Simulation summary

HSE run on W₂VSi₆ [Fmmm] finished: theoretical band gap = 0.00 eV
rVV10 run on Hf₂SnS₃Se₃ [P3m1], biaxial ε∥ = +3%, (0001) plane finished: lowest optical phonon at the zone centre (negative if imaginary) = 18.66 cm⁻¹
GGA-PBEsol run on Nb₂WAl [P4/mmm] finished: volume = 16.6 Å³ per atom
mBEEF run on Nb5VMo2 [C2] finished: density of states within about 0.2 eV of the Fermi level = 0.975 states/eV per atom
LDA run on NbRu₃ [P6₃/mmc], constrained to the VRu₃ lattice finished: density of states within about 0.2 eV of the Fermi level = 1.181 states/eV per atom
HSE run on YRbO₂ [R3̄m] finished: formation energy = -2.59 eV per atom
r²SCAN run on Hf₂Si [I4/mcm], [110] axis strained uniaxially by +1% (remark: without LO-TO splitting) finished: highest zone-center phonon frequency = 347 cm⁻¹
MACE-MPA-0 (machine-learned potential) run on Pb2HfOS3 [Immm], on the lattice of Ba2HfOS3 finished: lowest optical phonon at the zone centre (negative if imaginary) = -118.9 cm⁻¹